First-principles data

PET-OMAD-S (machine-learned potential) gives Cd5Se2Te3 (space group R3m) (+3.38% shear strain between [1-100] and [11-20]) an energy relative to the unstrained structure of 1.745 meV/atom and a shearing stress of 0.536 GPa.
PET-OMAD-S (machine-learned potential) gives Mo2PtAg (space group Pmm2) (+1% uniaxial strain along [001]) an energy relative to the unstrained structure of 1.373 meV/atom and a uniaxial stress σ (positive in tension) of 2.901 GPa.
GGA-PBE predicts that TlInBi2F8 (space group Cm) (+1% uniaxial strain along [100], other dimensions held) has an energy relative to the unstrained structure of 0.026 meV/atom and a uniaxial stress σ (positive in tension) of 0.513 GPa.
PET-MAD-S 1.6 (machine-learned potential) predicts that Sn3SiGe4 (space group #215) ((001) plane strained biaxially by -0.8%) has an energy relative to the unstrained structure of 0.943 meV/atom and a mean biaxial stress (tension positive) of -0.695 GPa.
optB88-vdW gives rhombohedral Bi2Se3 (space group #166) ((0001) plane strained biaxially by +2%) an energy relative to the unstrained structure of 5.664 meV/atom and a mean biaxial stress (tension positive) of 1.470 GPa.
PET-OMAD-S (machine-learned potential) predicts that TiS (space group #187) (uniaxially strained by +2% along [0001], zero transverse strain) has an energy relative to the unstrained structure of 5.944 meV/atom and a uniaxial stress σ (positive in tension) of 6.464 GPa.
rigid-ion Morse (force field) predicts that Ba2ZrSnO6 (space group #123) ((001) biaxial strain, ε∥ = +2.4%, ε⊥ = 0) has an energy relative to the unstrained structure of 19.47 meV/atom and a mean biaxial stress (tension positive) of 8.401 GPa.
MACE-MPA-0 (machine-learned potential) predicts that Mg4MnO5 (space group #139) ((001) plane strained biaxially by -2%) has an energy relative to the unstrained structure of 6.915 meV/atom and a mean biaxial stress (tension positive) of -5.741 GPa.
PET-MAD-S 1.6 (machine-learned potential) gives Na3Ag2F5 (space group #71) (-2% [001] uniaxial strain) an energy relative to the unstrained structure of 0.737 meV/atom and a uniaxial stress σ (positive in tension) of -0.887 GPa.
GGA-PBE predicts that CdZnSeTe (space group Pmm2) (-2.4% biaxial strain in the (100) plane, other dimensions held) has an energy relative to the unstrained structure of 12.51 meV/atom and a mean biaxial stress (tension positive) of -2.777 GPa.
PET-MAD-S 1.6 (machine-learned potential) predicts that ZrSiC2 (space group #8) (uniaxially strained by -3% along [001], zero transverse strain) has an energy relative to the unstrained structure of 13.20 meV/atom and a uniaxial stress σ (positive in tension) of -11.56 GPa.
SevenNet-l3i5 (machine-learned potential) predicts that InSbSeTe2 (space group #44) ((001) plane strained biaxially by +2.4%) has an energy relative to the unstrained structure of 5.596 meV/atom and a mean biaxial stress (tension positive) of 1.174 GPa.
PET-OMat-S (machine-learned potential) gives CrTiNbN3 (space group P-3m1) (+3.6% uniaxial strain along [0001], other dimensions held) an energy relative to the unstrained structure of 11.76 meV/atom and a uniaxial stress σ (positive in tension) of 10.81 GPa.
SevenNet-l3i5+D3(BJ) (machine-learned potential) predicts that 8H-ZnS ((10-10) plane strained biaxially by -1.5%) has an energy relative to the unstrained structure of 3.433 meV/atom and a mean biaxial stress (tension positive) of -1.881 GPa.
SevenNet-0 (machine-learned potential) gives CaMg2Bi2 (space group #164) (-4.5% [11-20] uniaxial strain) an energy relative to the unstrained structure of 5.226 meV/atom and a uniaxial stress σ (positive in tension) of -1.246 GPa.
DFT-LDA predicts that matlockite (PbFCl) (space group P4/nmm) (-3% biaxial strain in the (100) plane) has an energy relative to the unstrained structure of 10.17 meV/atom and a mean biaxial stress (tension positive) of -2.956 GPa.